Calculated properties

Si out-diffusion at the Pd(111) surface, 1.7 Si/nm², subsurface (2.15–4.3 Å) → surface, most stable sites; BEEF-vdW on rescaled rev-vdW-DF2 geometries (remark: not checked against measurements; metastable, as a structure with a displaced host atom lies lower; the saddle leads to a state with a displaced host atom; not the effective barrier, as the route passes a lower minimum that would trap the atom); energy of the saddle point relative to the starting site, without zero-point energy: 0.37 eV
outward migration of silicon at the Mo(321) stepped surface, 1.8 Si/nm², subsurface (2.15–4.3 Å) → surface, most stable sites; r²SCAN+rVV10 on rescaled rev-vdW-DF2 geometries (remark: not checked against measurements; metastable, as a structure with a displaced host atom lies over 1 eV lower; a whole plane shifted sideways, so it may depend on the slab's size; a lower route may have been missed; the saddle leads to a state with a displaced host atom; not the effective barrier, as the route passes a lower minimum that would trap the atom); energy of the saddle point relative to the starting site, without zero-point energy: 0.08 eV
outward diffusion of O at the Mo/Si-terminated tetragonal MoSi2(110) surface, the most weakly bound atom of an adsorbed layer of 5.6 O atoms/nm² (3 per cell), with the others left on the surface, from its most stable site up to 2.15 Å deep to that on the surface; RPBE on rescaled rev-vdW-DF2 geometries (remark: not checked against measurements; metastable, as a structure with another adatom moved lies lower; a lower minimum on the inner side makes the barrier from there higher; the saddle leads to a state with another adatom moved; not the effective barrier, as the route passes a lower minimum that would trap the atom); energy of the saddle point relative to the starting site, without zero-point energy: 0.18 eV
outward F diffusion at NiSi(111) (Ni/Si termination), cell axes with b < a < c, weakest-bound atom of 10.4 F/nm² adsorbed (8 per cell), the other adatoms kept on the surface, from the most stable site 2.15–4.3 Å below the surface to the most stable site within the top 2.15 Å; RPBE on rescaled rev-vdW-DF2 geometries (remark: not checked against measurements; a host atom moved far off its site; the saddle leads to a state with a displaced host atom; not the effective barrier, as the route passes a lower minimum that would trap the atom); energy of the saddle point relative to the starting site, without zero-point energy: 0.86 eV
O out-diffusion at the Pt(111) surface, 7 O adatoms per cell (14.8 nm⁻²), the most weakly bound one resurfacing from its preferred site at most 2.15 Å deep to its preferred surface site while the rest remain adsorbed; rev-vdW-DF2 (remark: not checked against measurements; a host atom moved far off its site; metastable, as a structure with a displaced host atom lies lower; the saddle leads to a state with a displaced host atom; not the effective barrier, as the route passes a lower minimum that would trap the atom); energy of the saddle point relative to the starting site, without zero-point energy: 1.27 eV
inward diffusion of F at the Si/Ti-terminated C54-TiSi2(131) surface, axes a < b < c, the most weakly bound atom of an adsorbed layer of 9.5 F atoms/nm² (7 per cell), with the others left on the surface, from its most stable site up to 2.15 Å deep to that 2.15 to 4.3 Å deep; BEEF-vdW on rescaled rev-vdW-DF2 geometries (remark: not checked against measurements; metastable, as a structure with a displaced host atom lies over 1 eV lower; the saddle leads to a state with a displaced host atom; not the effective barrier, as the route passes a lower minimum that would trap the atom); energy of the saddle point relative to the starting site, without zero-point energy: 1.01 eV
H diffusion away from the bulk at the Si-terminated TaSi2(10-12) surface, 1.0 × 10¹⁴ H atoms/cm², migration from the most favorable site 2.15–4.3 Å deep to the most favorable one no deeper than 2.15 Å; BEEF-vdW on rescaled rev-vdW-DF2 geometries (remark: not checked against measurements; not the effective barrier, as the route passes a lower minimum that would trap the atom); energy of the saddle point relative to the starting site, without zero-point energy: 0.37 eV
outward H diffusion at the N-terminated (10-11) surface of ε-TaN, 8 H adatoms per cell (9.5 nm⁻²), the most weakly bound one resurfacing from its preferred site at most 2.15 Å deep to its preferred surface site while the rest remain adsorbed; rev-vdW-DF2 (remark: not checked against measurements; the highest saddle may be that of a move along the surface; the saddle leads to a state with another adatom moved; not the effective barrier, as the route passes a lower minimum that would trap the atom); energy of the saddle point relative to the starting site, without zero-point energy: 1.31 eV
diffusion of subsurface N toward the Si-terminated tetragonal WSi2(112) surface, 1.2 × 10¹⁴ N atoms/cm², migration from the most favorable site 2.15–4.3 Å deep to the most favorable one no deeper than 2.15 Å; RPBE on rescaled rev-vdW-DF2 geometries (remark: not checked against measurements; not the effective barrier, as the route passes a lower minimum that would trap the atom); energy of the saddle point relative to the starting site, without zero-point energy: 0.41 eV
N diffusion away from the bulk at the Si-terminated NiSi2(111) surface, most weakly bound atom of a 5.9 atoms/nm² N adlayer (3 per cell), the rest remaining adsorbed, from its most stable site at a depth of 2.58–5.16 Å to its most stable subsurface site within 2.58 Å of the surface; RPBE on rescaled rev-vdW-DF2 geometries (remark: not checked against measurements; the layer reconstructs the surface, and other reconstructions may be lower; a whole plane shifted sideways, so it may depend on the slab's size; not the effective barrier, as the route passes a lower minimum that would trap the atom); energy of the saddle point relative to the starting site, without zero-point energy: 0.39 eV
inward diffusion of F at the Co/Si-terminated CoSi(100) surface, the most weakly bound atom of an adsorbed layer of 5.1 F atoms/nm² (4 per cell), with the others left on the surface, from its most stable site up to 2.15 Å deep to that 2.15 to 4.3 Å deep; rev-vdW-DF2 (remark: not checked against measurements; the saddle leads to a state with a displaced host atom; not the effective barrier, as the route passes a lower minimum that would trap the atom); energy of the saddle point relative to the starting site, without zero-point energy: 1.44 eV
Cl diffusion away from the bulk at the Si-terminated NbSi2(10-12) surface, 1.0 × 10¹⁴ Cl atoms/cm², migration from the most favorable site 2.15–4.3 Å deep to the most favorable one no deeper than 2.15 Å; BEEF-vdW on rescaled rev-vdW-DF2 geometries (remark: not checked against measurements; metastable, as a structure with a displaced host atom lies over 1 eV lower; the saddle leads to a state with a displaced host atom; not the effective barrier, as the route passes a lower minimum that would trap the atom); energy of the saddle point relative to the starting site, without zero-point energy: 0.61 eV
inward P diffusion step at the TiSi(210) surface terminated by Si and Ti, axes b < c < a, 1.0 P atoms/nm², from its most stable site up to 2.15 Å deep to that 2.15 to 4.3 Å deep; RPBE on rescaled rev-vdW-DF2 geometries (remark: not checked against measurements; metastable, as a structure with a displaced host atom lies over 1 eV lower; the saddle leads to a state with a displaced host atom; not the effective barrier, as the route passes a lower minimum that would trap the atom); energy of the saddle point relative to the starting site, without zero-point energy: 1.17 eV
F out-diffusion at the Cu(111) surface, most weakly bound atom of a 5.9 atoms/nm² F adlayer (3 per cell), the rest remaining adsorbed, from its most stable site at a depth of 2.15–4.3 Å to its most stable subsurface site within 2.15 Å of the surface; rev-vdW-DF2 (remark: not checked against measurements; a host atom moved far off its site; metastable, as a structure with a displaced host atom lies lower; a lower minimum on the inner side makes the barrier from there higher; the saddle leads to a state with a displaced host atom; not the effective barrier, as the route passes a lower minimum that would trap the atom); energy of the saddle point relative to the starting site, without zero-point energy: 0.00 eV
outward diffusion of S at the Al-terminated Al3Ta(110) surface, 1.4 S atoms/nm², from its most stable site 2.15 to 5 Å deep to that on the surface; r²SCAN+rVV10 on rescaled rev-vdW-DF2 geometries (remark: not checked against measurements; metastable, as a structure with a displaced host atom lies over 1 eV lower; the saddle leads to a state with a displaced host atom; not the effective barrier, as the route passes a lower minimum that would trap the atom); energy of the saddle point relative to the starting site, without zero-point energy: 0.83 eV
S out-diffusion at the Ru(0001) surface, 1.7 S/nm², subsurface (2.15–4.3 Å) → surface, most stable sites; BEEF-vdW on rescaled rev-vdW-DF2 geometries (remark: not checked against measurements; metastable, as a structure with a displaced host atom lies lower; the saddle leads to a state with a displaced host atom; not the effective barrier, as the route passes a lower minimum that would trap the atom); energy of the saddle point relative to the starting site, without zero-point energy: 0.10 eV